We ran r2SCAN+rVV10 on the (1 0 3) face of Ca₂SnSe₃ [No. 71] (outermost layer Ca₂SnSe₃, subsurface Ca₂SnSe₃) and found that its direction-averaged surface stress (tensile positive) is 0.6 N/m.
We ran DFT-r2SCAN on the (0 2 1) face of Ca₂InN [No. 63] (outermost layer CaIn, subsurface N) and found that its outward relaxation of surface Ca atoms relative to the slab center is -0.13 Å and its outward relaxation of surface In atoms relative to the slab center is 0.09 Å.
When the (0 0 1) face of Ni₄Nb₂O₉ [No. 60] (outermost layer half a layer of Ni, subsurface O) is calculated with r2SCAN+U, the local magnetic moment of the topmost Ni atoms is 1.55 μB.
When the H-Sr pair (Hᵢ–Sr_Hf) in ferroelectric orthorhombic hafnium dioxide is calculated with DFT-HSE06 (remark: the host may rearrange around Sr_Hf–H_i(+2); shallow levels aren't counted), the maximum stable defect charge q is 2 e.
When a missing O atom (V_O) in yttrium aluminium monoclinic [No. 14] (site 4e at 0.32 0.72 0.38, in the growth that favours it most) is calculated with r2SCAN with HSE06 band edges (remark: further charges may be stable), the defect formation energy at the valence band maximum (q = +2) is -7.18 eV, the defect formation energy at the valence band maximum (q = +1) is -2.98 eV and the defect formation energy at the valence band maximum (q = 0) is 0.51 eV.
We ran r2SCAN+rVV10 on a random substitutional alloy of HfₓZr₁₋ₓSe₃ (x = 0.9) [No. 11] and found that its mixing energy is 0.0 meV per atom, its alloy interaction parameter is 0.000 eV per shared site, its ρ_calc is 7.13 g/cm^3 and its deviation from Vegard's law, (V − V_Vegard)/V_Vegard is 0.1 %.
We ran PBE0 on W on Hf's site next to a vacancy of Zr in HfZrO4 [Pc] (an ordered alloy) (remark: the host may rearrange around W_Hf–v_Zr(+1); a level of W_Hf–v_Zr may be missing) and found that its ε(+/0) − Ev is 1.93 eV.
We ran RPA+ on HSE06's orbitals on F vacancy diffusion in yttrium(III) fluoride (orthorhombic, +1 charge state) (remark: not checked against measurements) and found that its single-hop energy barrier at the third-shortest hop distance of 2.58 Å is 0.31 eV.
We ran r2SCAN with HSE06 band edges on a missing S atom (V_S) in 10H-zinc(II) sulfide (site 2a at 0 0 0.28) and found that its ε(2+/0) − Ev is 1.63 eV, its Ec − ε(2+/0) is 1.75 eV, its ε(0/-) − Ev is 2.91 eV, its Ec − ε(0/-) is 0.47 eV, its ε(-/2-) − Ev is 2.98 eV and its Ec − ε(-/2-) is 0.40 eV.
We ran DFT-r2SCAN on the (001) surface of Sr2YRh4Sn3 [P-4m2] (ending in half a plane of Sr over Sn) and found that its electron work function is 2.54 eV.
When Dy on the vanadium site (Dy_V) in V₂O₃(SeO₄)₂ [No. 15] is calculated with DFT-HSE06 (remark: 4f levels left out), the ε(2+/+) − Ev is 0.19 eV and the Ec − ε(2+/+) is 3.55 eV.
When the (1 0 0) face of Ca₂PO₃N [No. 62] (outermost layer CaN, subsurface half a layer of O, P and Ca, from the bulk band edges) is calculated with DFT-r2SCAN, the electron affinity χ is 0.66 eV.
When a neutral Si vacancy in orthorhombic BeSiN2 [Pna21] (Si-rich) is calculated with DFT-r2SCAN, the E_form is 10.70 eV.
We ran DFT-r2SCAN on the (110) surface of Y2ScMgO [P4/mmm] (ending in 2 Y over ScMgO) and found that its electron work function is 2.85 eV.
When V on Ni's site in O1-NiO2 [P-3m1] is calculated with r2SCAN+rVV10 with HSE06 band edges (remark: further charges may be stable), the zero-phonon line (ZPL) for hole capture at q = 0 is 1.63 eV, the Franck–Condon shift for hole capture at charge 0 is 0.12 eV, the PL peak position for radiative hole capture by the 0 charge state is 1.52 eV and the luminescence band width at 300 K for capture of a hole by the defect with charge 0 is 0.18 eV.
When Al on the Mg site (Al_Mg) in Cu₂MgSiSe₃S [No. 8] is calculated with r2SCAN with HSE06 band edges, the number of unpaired spins in charge state +1 is 0.00, the number of unpaired spins in charge state 0 is 1 and the number of unpaired spins in charge state -1 is 0.00.
When F on the O site (F_O) in Bi₂(SeO₃)₂(SeO₄) [No. 15] (site 8f at 0.21 0.4 0.02) is calculated with r2SCAN with HSE06 band edges, the ZPL energy for electron capture by the +1 charge state is 2.66 eV, the relaxation energy for electron capture in charge state +1 is 1.88 eV, the ⟨ħω⟩ (e⁻ capture, initial q = +1) is 40 meV, the lower limit of the Huang-Rhys parameter for electron capture at q = +1 is 47.7 and the classical CC-diagram barrier to nonradiative electron trapping by a defect of charge +1 is 0.08 eV.
When F at an interstitial site (Fᵢ) in anatase titanium(IV) oxide is calculated with DD-RSH-CAM, the ε(2+/+) − Ev is 1.56 eV, the Ec − ε(2+/+) is 3.09 eV, the ε(+/-) − Ev is 3.04 eV and the Ec − ε(+/-) is 1.61 eV.
When the (0 0 1) face of trizirconium tetranitride [No. 62] (outermost layer N, subsurface N, Zr and Zr) is calculated with DFT-r2SCAN, the outward relaxation of surface N atoms relative to the slab center is -0.09 Å.
When a self-localized electron in Ag₃VSe₃S [No. 160] is calculated with r2SCAN+rVV10 (remark: no self-trapped carrier was found), the polaron self-trapping energy is 0.00 eV.
When Crᵢ migration in aluminium oxide [No. 12] (θ-phase, neutral, unpaired electrons: 4) is calculated with DFT-HSE06, the migration barrier along [0 1 0] is 0.11 eV.
We ran r2SCAN with HSE06 band edges on Sb on the Nb site (Sb_Nb) in ferroelectric lithium metaniobate (remark: further charges may be stable; Its formation energy is below zero at every Fermi level, so either the crystal takes up this defect in bulk, or a competing phase that would limit it isn't listed) and found that its number of unpaired spins in charge state +4 is 0.00, its number of unpaired spins in charge state +1 is 1 and its number of unpaired spins in charge state 0 is 0.00.
We ran r2SCAN+rVV10 on EuYbI₄ [No. 10] and found that its exfoliation energy per unit area is 11.0 meV Å⁻², its E_exfoliation is 65 meV per atom and its monolayer E_vac − E_VBM is 3.74 eV.
We ran r2SCAN with HSE06 band edges on Pb on Na's site in Na4PbO4 [P-1] (site 2i at 0.24 0.98 0.57, in the growth that favours it most) (remark: further charges may be stable) and found that its defect formation energy at the valence band maximum (q = +3) is -2.58 eV, its defect formation energy at the valence band maximum (q = +2) is -1.83 eV, its defect formation energy at the valence band maximum (q = +1) is -0.90 eV and its defect formation energy at the valence band maximum (q = 0) is 1.81 eV.
We ran DFT-r2SCAN on the (1 1 0) face of L21 ScCu₂Ga (outermost layer ScCu₂Ga, subsurface ScCu₂Ga) and found that its direction-averaged surface stress (tensile positive) is 2.3 N/m.
When a random substitutional alloy of HfSe₁.₈₇₅S₁.₁₂₅ [No. 11] is calculated with r2SCAN+rVV10, the cell volume per atom is 22.6 Å^3/atom.
When a self-trapped hole in Zn4P6ON12 [I-43m] is calculated with DFT-r2SCAN, the polaron self-trapping energy is 0.27 eV, the Et − Ev is 0.75 eV, the strain energy of the distorted lattice is 0.48 eV and the hopping energy barrier E_hop is 0.12 eV.
When the (1 1 1) face of PdU₂S₄ [No. 43] (outermost layer half a layer of U, subsurface PdS) is calculated with DFT-r2SCAN, the electron work function is 3.71 eV.
We ran DFT-HSE06 on the H-P pair (Hᵢ–P_C) in carbon [No. 227] (remark: P_C–H_i(+2) is lower with its parts further apart) and found that its binding energy of the complex for Fermi level at the valence band maximum (positive if bound) is -1.16 eV.
We ran DFT-r2SCAN on a neutral missing Nb atom (V_Nb) in Nb₄BC₂ [No. 63] (site 8f at 0 0.27 0.62, Nb-rich) and found that its E_form is 4.09 eV.
When the (100) surface of Sr(XeF2)3(PF6)2 [C2/m] (ending in 3 F over F, 2 Xe, F, 2 Xe, F (out of 3 F) and F, from the bulk band edges) is calculated with DFT-HSE06, the electron affinity χ is 4.70 eV.
When Sc on Ga's site in Sc3GaTe6 [Cmc21] (in the growth that favours it most) is calculated with r2SCAN+rVV10 with HSE06 band edges, the defect formation energy at the valence band maximum (q = 0) is 0.96 eV.